Simulation summary

Task: estimate the HSE06 hybrid DFT result for the (10-10) surface of Zn2TeSe in P3m1 (ending in ZnTe over ZnSe, from the bulk band edges).
Answer: ionization energy 5.61 eV

Q: What does HSE06 hybrid DFT give for the (001) facet of NiAg₂SrF₆ in P2₁/c (top layer F, then 2 Ag, from the bulk band edges)?
A: The ionization energy is 7.46 eV.

Task: estimate the r2SCAN meta-GGA result for the (011) facet of Nb₃NaO₈ in Ibam (top layer O, then O and 2 O, from the bulk band edges).
Answer: ionization energy 7.67 eV

Q: What does HSE06 hybrid DFT give for the (001) facet of metavariscite AlPO₄·2H₂O (top layer half a plane of H, then O, from the bulk band edges)?
A: The ionization energy is 9.04 eV.

Q: What does r²SCAN+U give for the (110) facet of BaNiS₂O₈ in C2/m (top layer O, then S, O and 2 O, from the bulk band edges)?
A: The ionization energy is 9.10 eV.

Task: estimate the r²SCAN+rVV10 result for the (110) facet of BiS₂ in C2/m (top layer Bi, then S, from the bulk band edges).
Answer: ionization energy 5.13 eV

Q: What does HSE06 hybrid DFT give for the (100) facet of Sr₃As₄ in Fdd2 (top layer 2 As, then 3 Sr, from the bulk band edges)?
A: The ionization energy is 4.14 eV.

Task: estimate the HSE06 hybrid DFT result for the (101) facet of Dion–Jacobson phase Nb₃Sr₂CsO₁₀ (top layer half a plane of O, then O and Sr, from the bulk band edges).
Answer: ionization energy 6.67 eV